{"compound": "polar orthorhombic (Pca21) ZrO2 with Sr on 3.12% of the cation sites and compensating vacancies on 1.56% of the O sites", "system": "(111) film at 0% biaxial strain, one quasi-random Zr31SrO63 cell, single domain, axis 1 the long one and 3 along the polarization as counted from fluorite", "method": "LDA", "remark": "not checked against measurements", "piezoelectric stress constant e33 [C/m2]": -1.76, "piezoelectric stress constant e31 [C/m2]": -1.01, "piezoelectric stress constant e32 [C/m2]": -1.81, "piezoelectric stress constant e15 [C/m2]": -0.15, "piezoelectric stress constant e24 [C/m2]": 0.71}
{"compound": "the gas-phase dissociation n-C5H12⁺ → CH3CH2CH2CH2CH2⁺ (rearranged) + H", "system": "parent molecule: pentane", "method": "ωB97M-V//ωB97X-D3(BJ)", "remark": "not checked against measurements", "fragmentation energy at 0 K [eV]": 1.11}
{"compound": "amorphous Ga2O3", "system": "Ga atom (neighbours O at 1.78, 1.84, 1.85 and 1.86 Å; nearest metal Ga at 2.80 Å; 2.35 Å from the defect) at an O vacancy (charge +2; the missing O was bonded to 3 Ga; nearest metals Ga at 2.2 Å, Ga at 2.4 Å, Ga at 2.7 Å, Ga at 3.4 Å and Ga at 3.5 Å)", "method": "HSE06 ΔSCF on r2SCAN geometries", "remark": "not checked against measurements; a learned potential made the glass; without the cell's charged background, about 0.2 eV higher per unit of positive charge", "E_B(Ga 2p) − ⟨E_B(Ga 2p, defect-free film)⟩ [eV]": 0.19}
{"compound": "amorphous In-Ga-Zn oxide (In:Ga:Zn = 2:2:1)", "system": "Ga atom (bonded to 5 O at 1.85 to 2.11 Å), defect-free, quenched sample 4", "method": "r2SCAN with semicore states", "remark": "such values missed their lab check; a learned potential made the glass", "⁷¹Ga quadrupolar coupling constant C_Q [MHz]": -15.4}
{"compound": "amorphous Si2N2O with 1.7 NH2, 3.4 OH and 3.4 NH per nm²", "system": "reaction O-H* + PCl3 → O-PCl2* + HCl, 1.18 nm² cell, gas at 10 Pa", "method": "transition-state theory on r2SCAN+rVV10", "remark": "this method missed its lab check on sticking probabilities; its edge-sharing tetrahedra may be unusually reactive; one patch of a glass that a learned potential made; the slab has a lower form; with estimated vibrations", "log10 of the first-order pre-exponential factor for reaction of the adsorbed species in s⁻¹ at 250 °C": 11.0, "log10 k_fwd (k_fwd in s⁻¹, adsorbed reactant) at 250 °C": 1.5}
{"compound": "Fe–Ni pair (neutral atoms, isolated)", "system": "lowest-energy state found, zero impact parameter, as a function of c.m. collision energy", "method": "scalar-relativistic Hartree-Fock", "remark": "not checked against measurements", "turning-point distance for a collision energy of 3000 eV [angstrom]": 0.3697}
{"compound": "Ge(100)-(2×1), with one H on each dimer atom", "system": "(dimethylamino)trimethylsilane adsorbed, 1.28 nm² cell", "method": "r2SCAN+rVV10", "shortest distance from the molecule's N to the surface's H [angstrom]": 2.22}
{"compound": "surface-hydroxylated m-HfO₂(-111) (2.3 OH_t and 2.3 OH_br per nm²)", "system": "surface Hf atom (bonded to 6 O, and to Ru of the adsorbate; 1.6 Å below the adsorbate-free surface's top heavy atom) beside the adsorbed product of the step O-H* + Ru(EtCp)(dmpd) → O-Ru(EtCp)* + Hdmpd (dmpd = 2,4-dimethylpentadienyl), surface coverage 0.76 nm⁻²", "method": "HSE06 ΔSCF on r2SCAN+rVV10 geometries", "remark": "its lab check passed, but had no case like this; its calibration, in a metal, may not carry over; the product may have lower forms; less sure for a transition metal in a compound", "BE(Hf 4f7/2) relative to E_vac of the surface prior to adsorption (single-line experimental calibration) [eV]": 21.01}
{"compound": "adlayer of dmpd on Ru(0001)", "system": "1.02 nm² cell, dmpd: 2,4-dimethylpentadienyl", "method": "rev-vdW-DF2", "φ (coverage 1.0 nm⁻²) [eV]": 4.07, "average QTAIM (Bader) charge per adsorbate at 1.0 nm⁻² [e]": -0.61, "φ (coverage 2.0 nm⁻²) [eV]": 3.45, "average QTAIM (Bader) charge per adsorbate at 2.0 nm⁻² [e]": -0.72, "φ (coverage 2.9 nm⁻²) [eV]": 2.98, "average QTAIM (Bader) charge per adsorbate at 2.9 nm⁻² [e]": -0.74}
{"compound": "α-quartz SiO₂(0001) with a surface F density of 9.7 nm⁻²", "system": "etch step (*O)SiF3 + HF(g) + H2O(g) → *OH + H2O(g) + SiF4(g) (HF breaking the last Si-O back bond, with H2O as the proton's relay; once the site has reacted with 1 HF), simulation box with 1.44 nm² in-plane area", "method": "r2SCAN+rVV10", "remark": "the saddle covers only a later part of the step", "change Δp in the outward component of the cell's electric dipole moment from the starting surface to the activated complex [e Å]": 0.20}
{"compound": "alpha-Al₂O₃", "space_group": "R-3c, No. 167", "system": "As_Al, isotropic average, with 1e20 neutral defects per cm³", "method": "r2SCAN + T-matrix and Boltzmann transport", "remark": "this method missed its lab check", "lattice thermal conductivity κ_L at 300 K in the mass-only approximation for defect scattering [W/(m·K)]": 33.8, "lattice thermal conductivity κ_L at 300 K including only the force-constant perturbation of the defect [W/(m·K)]": 33.4}
{"compound": "Mg in place of one Ti atom 4.2 Å below the Al-terminated γ-TiAl(110) surface", "system": "indices of the four-atom cell", "method": "rev-vdW-DF2", "remark": "this method missed its lab check on pure metals", "substitution energy E_sub (Mg on the Ti site, elemental solid reference states) [eV]": 0.83}
{"compound": "polar orthorhombic (Pca21) HfO2 with Sc on 6.25% of the cation sites and compensating vacancies on 1.56% of the O sites", "system": "(111) film at -3% biaxial strain, one quasi-random Hf30Sc2O63 cell", "method": "PBEsol", "remark": "not checked against measurements", "lattice constant a [angstrom]": 5.151, "cell parameter b [angstrom]": 4.963, "unit-cell parameter c [angstrom]": 5.017}
{"compound": "unimolecular decomposition of the free CrCl₂ cation to Cl + CrCl⁺", "method": "ωB97M-V//ωB97X-D3(BJ)", "remark": "not checked against measurements", "fragmentation energy at 0 K [eV]": 2.19}
{"compound": "Sn on In's site beside a vacancy of Se in free-standing monolayer InSe", "method": "r2SCAN+rVV10", "remark": "not checked against measurements", "E_bind (energy cost of separating the pair) for neutral defects [eV]": 0.79}
{"compound": "the reaction 2 Ru(dmbd)(CO)3(g) + 3 SiH4(g) → Ru2Si3(s) + 4 CH3CCH(g) + 6 CO(g) + 8 H2(g)", "system": "dmbd: 2,3-dimethylbutadiene", "method": "CCSD(T) with measured sublimation enthalpies and rev-vdW-DF2's formation energy of the solid", "ΔH_rxn(298 K) [eV]": 6.65}